Pb3SnTe4 (R-3m)
functional: r2SCAN+rVV10
mass per unit volume: 7.69 g/cm^3
signed distance to the hull of all other phases (positive above): 3 meV/atom
cohesive energy Ec: 3.26 eV per atom

cubic MgHf3N (Pm-3m)
functional: r2SCANh
calculated electronic band gap: 0.00 eV

zinc-blende GaP
functional: DD-r2SCANH with spin-orbit coupling
DD-r²SCANH direct–fundamental gap difference Eg,dir − Eg: 0.56 eV

SiAs (P63/mmc)
functional: r2SCAN+rVV10
net magnetization: 0.00 μB per atom

tetragonal MgZrN2 (I4_1/amd)
functional: r²SCAN
direction-averaged CLTE at 300 K (full QHA with r2SCAN): 10.2 10⁻⁶/K
percentage of the positive CTE contribution offset by negative-Grüneisen modes at 300 K (r2SCAN): 0.00 %

tetragonal Cu2BeGeS4 (I-4)
functional: r²SCAN
net magnetization: 0.00 μB per atom

Bi4As2Se3 (P-3m1), Zn on Bi's site
functional: the study of a defect (r2SCAN+rVV10, against HSE06's band edges)
defect formation energy for a midgap Fermi level, minimized over the allowed atomic chemical potentials: 0.96 eV
formation energy of the defect on its preferred site (Fermi level at midgap, most favourable chemical potentials): 0.96 eV

triclinic Ni3Mo2O8(SeO3) (P-1)
functional: r2SCAN+U
bulk modulus B: 124 GPa

AlGeTe3 (P-31m)
functional: r²SCAN
elastic shear modulus: 13 GPa
E: 31 GPa

In24V7SbO56 (Fmm2)
functional: r²SCAN
cell volume per atom: 12.0 Å^3/atom

Sr7ZnZr8(BO3)16 (P1), no spin
functional: r2SCAN0
formation energy: -3.16 eV per atom

tetragonal Y3Au2 (P4/mbm)
functional: PBEsol
formation energy: -0.73 eV per atom